First-principles data

Hg3SeS2 (P42/mnm); r2SCAN+rVV10; theoretical density 7.36 g/cm³; decomposition energy (negative if stable) 80 meV/atom; E$_{coh}$ per atom 2.01 eV per atom; total DOS at the Fermi energy 0.00 per eV per atom
barium iodate (Ba(IO$_3$)$_2$) (#15); r2SCAN+rVV10; theoretical density 5.03 g/cm³; decomposition energy (negative if stable) -125 meV/atom; E$_{coh}$ per atom 3.66 eV per atom [measured: density 5.23 g/cm³ (293 K)]
MgZn$_7$Se$_8$ (#216); r²SCAN; computed band-gap energy 1.95 eV
Nb$_2$VO$_4$ (#60); r2SCAN+U; ΔH$_f$ -2.54 eV per atom
GaAlF6 (C2/m); r²SCAN; modulus of elasticity in shear 56 GPa; E-modulus 122 GPa
GeAs$_2$S (#31); r2SCAN+rVV10 with independent particles and HSE06's gap; spread in the absorption edge across light polarizations 0.72 eV; high-frequency dielectric constant ε$_∞$ in the independent-particle approximation 12.53; theoretical maximum solar cell efficiency for a film 500 nm thick 24.9 %; absorption coefficient at 589 nm 9.60 per μm
HgGa2P3H3Te (Cmc21); HSEsol; computed band-gap energy 2.00 eV
ScAsSe$_3$ (#176); r2SCAN+rVV10; ΔH$_f$ -1.02 eV per atom
half-Heusler ScPdSb (F-43m); optB86b-vdW; magnetic moment 0.00 μ_B/atom
RuGe (#62); r²SCAN; volume per atom 14.7 Å3/atom
CuBe2AlO4 (P-3m1), temperature: 300, grain: 20; r2SCAN+U; κ$_L$ along c at 300 K (r2SCAN+U, phonon BTE) 54.82 W/(m·K)
3R-copper indium oxide, temperature: 300; r²SCAN; c-axis lattice thermal conductivity at 300 K from the Boltzmann transport equation with r2SCAN 37.04 W/(m·K)